{"compound": "the reaction CHCHCHCHCH* → CHCHCHCHC* + H* on Rh(111)", "method": "rev-vdW-DF2", "remark": "this method missed its lab check", "reaction barrier measured from the adsorbed reactant [eV]": 0.33}
{"compound": "CHCHCHCHC(C)O* dissociation to CCHCHCHC(C)O* + H* at the (211) surface of iridium", "method": "RPBE//rev-vdW-DF2", "reaction barrier measured from the adsorbed reactant [eV]": 0.95}
{"compound": "reaction Mo((CH3)3CN)2(N(CH3)2)2* → Mo((CH3)3CN)(N(CH3)2)2* + (CH3)3CN* on Mo(110) precovered with 2.3 (CH3)3CN per nm²", "system": "A = 1.75 nm²", "method": "RPBE//rev-vdW-DF2", "remark": "the reactant is unbound in this method, so this means little", "reaction barrier measured from the adsorbed reactant [eV]": 0.91}
{"compound": "BH2Cl* dissociation to BHCl* + H* at the (0001) surface of ruthenium", "method": "rev-vdW-DF2", "remark": "this method missed its lab check", "reaction barrier measured from the adsorbed reactant [eV]": 0.19, "saddle-point energy with respect to the gaseous reactant [eV]": -2.45}
{"compound": "bond scission of adsorbed Co(CO)(NO) that gives Co(CO)* and NO* on the Si-terminated (111) surface of CoSi2", "method": "rev-vdW-DF2", "remark": "this method missed its lab check; the saddle has no imaginary mode on a rigid slab", "reaction barrier measured from the adsorbed reactant [eV]": 0.50}
{"compound": "the reaction Ti(NH2)Br* → Ti(NH2)* + Br* on N/Ti-terminated TiN(100)", "method": "r²SCAN+rVV10//rev-vdW-DF2", "remark": "the same calculation in rev-vdW-DF2 missed its lab check", "reaction barrier measured from the adsorbed reactant [eV]": 1.53}
{"compound": "dissociation of adsorbed AlFI2 into adsorbed AlFI and I on the Al/Co-terminated CoAl(110) surface", "method": "optB88-vdW//rev-vdW-DF2", "remark": "the same calculation in rev-vdW-DF2 missed its lab check; an adsorbate has partly split", "reaction barrier measured from the adsorbed reactant [eV]": 0.12}
{"compound": "WF* + * → W* + F* on W(110), with * a surface site", "method": "r²SCAN+rVV10//rev-vdW-DF2", "remark": "the same calculation in rev-vdW-DF2 missed its lab check", "reaction barrier measured from the adsorbed reactant [eV]": 1.06}